B3LYP-D4/C-PCM with 12 explicit outer waters run on [TeO2(OH)4]²⁻(aq), octahedral, spin multiplicity 1 finished: mean distance from tellurium to its oxo oxygen atoms = 1.901 Å, average Te–O distance to the hydroxo ligands = 2.018 Å, average number of HBs donated to the outer solvating waters = 3.5, average number of hydrogen bonds accepted from outer-sphere water molecules = 10